r2SCAN ΔSCF on r2SCAN+rVV10 geometries run on adsorbate-free Mo(110), surface Mo atom (bonded to 10 Mo, and to C and Si of the adsorbate; 0.2 Å above the adsorbate-free surface's top heavy atom) beside reacted SiMe2(NMe2)2 (split into C5H15N2Si (on Mo) and CH3 (on Mo)), coverage 0.89 per nm² (remark: its lab check passed, but had no case like this; other products may be lower) finished: core-level Mo 3d5/2 binding energy (from the Fermi level, calibrated to one measured line) = 227.77 eV, core-level Mo 3d5/2 binding-energy shift (relative to the substrate's own line) = -0.12 eV, initial-state part of the Mo 3d5/2 shift (relative to the substrate's own line) = -0.08 eV, final-state (screening) part of the Mo 3d5/2 shift (relative to the substrate's own line) = -0.04 eV